Simulation summary

O₂* → 2O* step on Ru(0001) precovered with N,N'-dimethylacetamidinate (Me-amd) at 3.1 per nm², 1.59 nm² cell, Me-amd: N,N'-dimethylacetamidinate; rev-vdW-DF2; O···O distance in the TS, breaking bond: 1.65 Å; magnitude of the TS imaginary frequency with the slab atoms held fixed: 439 1/cm; Bader charge on the adsorbate in the transition state (net): -1.11 e; E_ZPE(TS) − E_ZPE(IS): -0.03 eV